Simulation summary

r²SCAN run on AlTaO₃ in Cm, (112) face (remark: may be polar) finished: surface energy = 1.82 J m-2
r²SCAN run on TaNiP in Pnma, (012) face, NM calculation finished: surface energy = 1.99 J m-2
r²SCAN run on K7Na in Fm-3m, (111) surface finished: surface energy = 0.12 J m-2
r²SCAN run on Pt3Sn5Ge in I-4m2, (103) surface finished: surface energy = 0.56 J m-2
r²SCAN run on Hg₃BeS₄ in I4̄2m, (001) face finished: surface energy = 0.29 J m-2
r²SCAN run on Ti₂FeCo₃GaGe in Cmme, (111) face finished: surface energy = 2.25 J m-2
r2SCAN+rVV10 run on ZnMoTeO6 in P21212, (001) surface finished: surface energy = 0.27 J m-2
r²SCAN run on CaHfN₂ in I4₁/amd, (101) face finished: surface energy = 1.10 J m-2
r²SCAN run on L21 Fe₂TaAl, (110) face, NM calculation finished: surface energy = 3.23 J m-2
r²SCAN run on face-centered cubic Th, (111) face finished: surface energy = 1.11 J m-2
r2SCAN+D4 run on PdTe2 in P-3m1, (0001) surface finished: surface energy = 0.32 J m-2
r2SCAN+rVV10 run on SnGe₃(SeO₃)₈ in R3̄, (011̄2) face finished: surface energy = 1.04 J m-2